Q: What does r2SCAN+rVV10 give for Ni$_2$VS$_3$ (space group P2$_1$/m)?
A: The intraband plasma frequency is 1.89 eV, the square root of the mean-square Fermi velocity is 2.17 ×10⁵ m/s, the product of resistivity and mean free path is 33.3 ×10⁻¹⁶ Ω m², the lowest Drude plasma frequency is 0.87 eV, the largest intraband plasma frequency is 2.82 eV and the ρλ along the most favorable axis is 16.5 ×10⁻¹⁶ Ω m².

Task: estimate the DFT-r2SCAN result for Sr$_2$Pd$_3$Zn (space group P6$_3$/mmc).
Answer: intraband plasma frequency 3.35 eV, square root of the mean-square Fermi velocity 4.68 ×10⁵ m/s, product of resistivity and mean free path 23.8 ×10⁻¹⁶ Ω m², lowest Drude plasma frequency 3.27 eV, largest intraband plasma frequency 3.52 eV and ρλ along the most favorable axis 21.3 ×10⁻¹⁶ Ω m²